First-principles data

According to LDA (VWN), Ag3Cd2Eu [Cmmm, #65] has a magnetization M of 1.18 μ_B/atom.
At the PBE+U level, Mn2O7Os2 [Fd-3m, #227] shows a magnetization M of 0.72 μ_B/atom.
At the DFT-PBEsol level, HTlO2 [Pa-3] shows a D_calc of 9.347 g/cm³, a mean NN distance of 1.482 Å, a lattice constant a of 5.525 Å and a ⟨d⟩ from the Tl site to its 6 NNs of 2.288 Å.
According to MACE-MPA-0 (machine-learned potential), In3O12Sc2Y3 [R3, #146] has a bulk modulus K of 148 GPa.